r2SCAN meta-GGA run on ZrNbC2 (space group P4/mmm), on the lattice of TiNbC2 finished: mean distance to the nearest neighbour = 2.204 Å, mean distance from the Zr site to its 6 nearest neighbours = 2.207 Å
r2SCAN meta-GGA run on Ga7N2P2As3 (space group R3m), +1.2% shear strain between [0001] and [1-100] finished: energy relative to the unstrained cell = 0.387 meV/atom, shear stress = 0.568 GPa
N12-SX run on Cs2MgZnP2 (space group P-4m2) finished: calculated band gap = 1.52 eV
optPBE-vdW run on C3N (space group Cmmm) finished: formation energy = -0.10 eV/atom
HSE06 hybrid DFT run on Sc3SbIn2F14 (space group Imm2), external pressure of 20 GPa finished: calculated smallest direct gap = 4.350 eV
DFT-LDA run on W4Ag (space group I4/m) finished: density of states within about 0.2 eV of the Fermi level = 0.787 states/eV per atom
r2SCAN meta-GGA run on C4N5S3 (space group P-1) finished: density of states within about 0.4 eV of the Fermi level = 0.182 states/eV per atom
r2SCAN meta-GGA run on Chevrel-phase NpMo6Se8 (space group R-3) finished: magnetic moment = 0.23 μB/atom